Computed values

Task: estimate the r²SCAN result for Ca2Pt3Si in R-3m.
Answer: interband part of Im ε(ω) at a photon energy of 3 eV 8.4 and interband part of Im ε(ω) at a photon energy of 5 eV 5.5

Task: estimate the r²SCAN result for ordered Mg0.625Hg0.375 in P63/mcm.
Answer: interband part of Im ε(ω) at a photon energy of 3 eV 6.4 and interband part of Im ε(ω) at a photon energy of 5 eV 1.6

Q: What does r²SCAN give for La3Ni2Si3 in Cmcm?
A: The interband part of Im ε(ω) at a photon energy of 3 eV is 12 and the interband part of Im ε(ω) at a photon energy of 5 eV is 9.6.

Q: What does r²SCAN give for MgAu2Ge in P21/m?
A: The interband part of Im ε(ω) at a photon energy of 0.5 eV is 57, the interband part of Im ε(ω) at a photon energy of 0.75 eV is 56, the interband part of Im ε(ω) at a photon energy of 1 eV is 50, the interband part of Im ε(ω) at a photon energy of 1.25 eV is 30, the interband part of Im ε(ω) at a photon energy of 1.5 eV is 29 and the interband part of Im ε(ω) at a photon energy of 2 eV is 29.

Task: estimate the r²SCAN result for ScPd6Au in P4/mmm.
Answer: interband part of Im ε(ω) at a photon energy of 0.5 eV 71, interband part of Im ε(ω) at a photon energy of 0.75 eV 38, interband part of Im ε(ω) at a photon energy of 1 eV 43, interband part of Im ε(ω) at a photon energy of 1.25 eV 31, interband part of Im ε(ω) at a photon energy of 1.5 eV 22 and interband part of Im ε(ω) at a photon energy of 2 eV 18

Q: What does r²SCAN give for Sc2MgIr in P4/mmm?
A: The interband part of Im ε(ω) at a photon energy of 3 eV is 8.3 and the interband part of Im ε(ω) at a photon energy of 5 eV is 11.

Q: What does r²SCAN give for ZrTi2Pd8 in C2/m?
A: The interband part of Im ε(ω) at a photon energy of 3 eV is 22 and the interband part of Im ε(ω) at a photon energy of 5 eV is 8.3.

Q: What does r²SCAN give for Ca3Au4In4 in Immm?
A: The interband part of Im ε(ω) at a photon energy of 0.5 eV is 91, the interband part of Im ε(ω) at a photon energy of 0.75 eV is 55, the interband part of Im ε(ω) at a photon energy of 1 eV is 35, the interband part of Im ε(ω) at a photon energy of 1.25 eV is 26, the interband part of Im ε(ω) at a photon energy of 1.5 eV is 19 and the interband part of Im ε(ω) at a photon energy of 2 eV is 13.

Q: What does r²SCAN give for CoNi4Pd3 in I4/mmm?
A: The interband part of Im ε(ω) at a photon energy of 3 eV is 9.0 and the interband part of Im ε(ω) at a photon energy of 5 eV is 5.1.

Task: estimate the r²SCAN result for Au7Zn3 in C2/m.
Answer: interband part of Im ε(ω) at a photon energy of 0.5 eV 98, interband part of Im ε(ω) at a photon energy of 0.75 eV 46, interband part of Im ε(ω) at a photon energy of 1 eV 24, interband part of Im ε(ω) at a photon energy of 1.25 eV 13, interband part of Im ε(ω) at a photon energy of 1.5 eV 8.1 and interband part of Im ε(ω) at a photon energy of 2 eV 7.1

Task: estimate the r²SCAN result for iridium in R-3m.
Answer: interband part of Im ε(ω) at a photon energy of 0.5 eV 122, interband part of Im ε(ω) at a photon energy of 0.75 eV 80, interband part of Im ε(ω) at a photon energy of 1 eV 62, interband part of Im ε(ω) at a photon energy of 1.25 eV 52, interband part of Im ε(ω) at a photon energy of 1.5 eV 42 and interband part of Im ε(ω) at a photon energy of 2 eV 35

Q: What does r²SCAN give for Ti2TaSn in Cmcm?
A: The interband part of Im ε(ω) at a photon energy of 3 eV is 15 and the interband part of Im ε(ω) at a photon energy of 5 eV is 10.

Task: estimate the r²SCAN result for ZrVGe in P4/nmm.
Answer: interband part of Im ε(ω) at a photon energy of 3 eV 13 and interband part of Im ε(ω) at a photon energy of 5 eV 9.0

Task: estimate the r²SCAN result for Sr2PdAl7 in P-4m2.
Answer: interband part of Im ε(ω) at a photon energy of 0.5 eV 46, interband part of Im ε(ω) at a photon energy of 0.75 eV 38, interband part of Im ε(ω) at a photon energy of 1 eV 21, interband part of Im ε(ω) at a photon energy of 1.25 eV 19, interband part of Im ε(ω) at a photon energy of 1.5 eV 22 and interband part of Im ε(ω) at a photon energy of 2 eV 26

Task: estimate the r²SCAN result for PtAg6Au5 in C2/m.
Answer: interband part of Im ε(ω) at a photon energy of 3 eV 6.2 and interband part of Im ε(ω) at a photon energy of 5 eV 4.7

Task: estimate the r²SCAN result for Ti3Mn2Al in P4/mmm.
Answer: interband part of Im ε(ω) at a photon energy of 0.5 eV 21, interband part of Im ε(ω) at a photon energy of 0.75 eV 28, interband part of Im ε(ω) at a photon energy of 1 eV 32, interband part of Im ε(ω) at a photon energy of 1.25 eV 22, interband part of Im ε(ω) at a photon energy of 1.5 eV 23 and interband part of Im ε(ω) at a photon energy of 2 eV 37

Q: What does r²SCAN give for Mg6Rh5Pt in Immm?
A: The interband part of Im ε(ω) at a photon energy of 3 eV is 8.0 and the interband part of Im ε(ω) at a photon energy of 5 eV is 5.8.

Q: What does r2SCAN+rVV10 give for Ni5GaTe2 in I4/mmm?
A: The interband part of Im ε(ω) at a photon energy of 3 eV is 6.2 and the interband part of Im ε(ω) at a photon energy of 5 eV is 5.8.

Task: estimate the r²SCAN result for TaFe4Co in F-43m.
Answer: interband part of Im ε(ω) at a photon energy of 0.5 eV 65, interband part of Im ε(ω) at a photon energy of 0.75 eV 63, interband part of Im ε(ω) at a photon energy of 1 eV 42, interband part of Im ε(ω) at a photon energy of 1.25 eV 39, interband part of Im ε(ω) at a photon energy of 1.5 eV 38 and interband part of Im ε(ω) at a photon energy of 2 eV 29

Q: What does r²SCAN give for Y2Zr in I4/mmm?
A: The interband part of Im ε(ω) at a photon energy of 3 eV is 10 and the interband part of Im ε(ω) at a photon energy of 5 eV is 4.8.

Q: What does r²SCAN give for Sc4Pt2Al in R-3m?
A: The interband part of Im ε(ω) at a photon energy of 0.5 eV is 53, the interband part of Im ε(ω) at a photon energy of 0.75 eV is 37, the interband part of Im ε(ω) at a photon energy of 1 eV is 27, the interband part of Im ε(ω) at a photon energy of 1.25 eV is 23, the interband part of Im ε(ω) at a photon energy of 1.5 eV is 19 and the interband part of Im ε(ω) at a photon energy of 2 eV is 14.

Task: estimate the r²SCAN result for Rh3Au2In8 in Cmmm.
Answer: interband part of Im ε(ω) at a photon energy of 3 eV 13 and interband part of Im ε(ω) at a photon energy of 5 eV 6.1

Q: What does r²SCAN give for HfFeGe in I4/mmm?
A: The interband part of Im ε(ω) at a photon energy of 0.5 eV is 41, the interband part of Im ε(ω) at a photon energy of 0.75 eV is 35, the interband part of Im ε(ω) at a photon energy of 1 eV is 28, the interband part of Im ε(ω) at a photon energy of 1.25 eV is 23, the interband part of Im ε(ω) at a photon energy of 1.5 eV is 21 and the interband part of Im ε(ω) at a photon energy of 2 eV is 17.

Q: What does r²SCAN give for La2Pd4Au2Ge in I4/mmm?
A: The interband part of Im ε(ω) at a photon energy of 0.5 eV is 54, the interband part of Im ε(ω) at a photon energy of 0.75 eV is 45, the interband part of Im ε(ω) at a photon energy of 1 eV is 31, the interband part of Im ε(ω) at a photon energy of 1.25 eV is 24, the interband part of Im ε(ω) at a photon energy of 1.5 eV is 20 and the interband part of Im ε(ω) at a photon energy of 2 eV is 13.

Q: What does r²SCAN give for SrPt6Au6 in Immm?
A: The interband part of Im ε(ω) at a photon energy of 0.5 eV is 103, the interband part of Im ε(ω) at a photon energy of 0.75 eV is 51, the interband part of Im ε(ω) at a photon energy of 1 eV is 31, the interband part of Im ε(ω) at a photon energy of 1.25 eV is 34, the interband part of Im ε(ω) at a photon energy of 1.5 eV is 24 and the interband part of Im ε(ω) at a photon energy of 2 eV is 16.

Q: What does r²SCAN give for PtCuZnAl in F-43m?
A: The interband part of Im ε(ω) at a photon energy of 0.5 eV is 43, the interband part of Im ε(ω) at a photon energy of 0.75 eV is 30, the interband part of Im ε(ω) at a photon energy of 1 eV is 9.3, the interband part of Im ε(ω) at a photon energy of 1.25 eV is 4.6, the interband part of Im ε(ω) at a photon energy of 1.5 eV is 2.9 and the interband part of Im ε(ω) at a photon energy of 2 eV is 1.6.

Q: What does r²SCAN give for La2Pd2Pt6P in Amm2?
A: The interband part of Im ε(ω) at a photon energy of 0.5 eV is 55, the interband part of Im ε(ω) at a photon energy of 0.75 eV is 44, the interband part of Im ε(ω) at a photon energy of 1 eV is 41, the interband part of Im ε(ω) at a photon energy of 1.25 eV is 33, the interband part of Im ε(ω) at a photon energy of 1.5 eV is 31 and the interband part of Im ε(ω) at a photon energy of 2 eV is 24.

Task: estimate the r²SCAN result for La2Cu4AlGe3 in P-4m2.
Answer: interband part of Im ε(ω) at a photon energy of 3 eV 13 and interband part of Im ε(ω) at a photon energy of 5 eV 8.7

Q: What does r²SCAN give for V3W2Mo3 in Immm?
A: The interband part of Im ε(ω) at a photon energy of 0.5 eV is 60, the interband part of Im ε(ω) at a photon energy of 0.75 eV is 39, the interband part of Im ε(ω) at a photon energy of 1 eV is 37, the interband part of Im ε(ω) at a photon energy of 1.25 eV is 36, the interband part of Im ε(ω) at a photon energy of 1.5 eV is 32 and the interband part of Im ε(ω) at a photon energy of 2 eV is 27.

Q: What does r²SCAN give for Sr5Rh2Ag in I4/mcm?
A: The interband part of Im ε(ω) at a photon energy of 0.5 eV is 47, the interband part of Im ε(ω) at a photon energy of 0.75 eV is 33, the interband part of Im ε(ω) at a photon energy of 1 eV is 27, the interband part of Im ε(ω) at a photon energy of 1.25 eV is 21, the interband part of Im ε(ω) at a photon energy of 1.5 eV is 17 and the interband part of Im ε(ω) at a photon energy of 2 eV is 14.

Q: What does r²SCAN give for Ca2Pd2Sn in C2/c?
A: The interband part of Im ε(ω) at a photon energy of 0.5 eV is 53, the interband part of Im ε(ω) at a photon energy of 0.75 eV is 25, the interband part of Im ε(ω) at a photon energy of 1 eV is 24, the interband part of Im ε(ω) at a photon energy of 1.25 eV is 22, the interband part of Im ε(ω) at a photon energy of 1.5 eV is 21 and the interband part of Im ε(ω) at a photon energy of 2 eV is 15.

Task: estimate the r²SCAN result for VIr4Ga3 in I4/mmm.
Answer: interband part of Im ε(ω) at a photon energy of 0.5 eV 66, interband part of Im ε(ω) at a photon energy of 0.75 eV 51, interband part of Im ε(ω) at a photon energy of 1 eV 33, interband part of Im ε(ω) at a photon energy of 1.25 eV 30, interband part of Im ε(ω) at a photon energy of 1.5 eV 37 and interband part of Im ε(ω) at a photon energy of 2 eV 33